Computed values

Compound  Symmetry  Functional  Enthalpy of mixing ΔH_mix from the Pmm2 end members Ga₄P₂AsSb and Al₄P₂AsSb [meV/atom]
orthorhombic Al₃GaP₂AsSb  #25  SCAN  13.94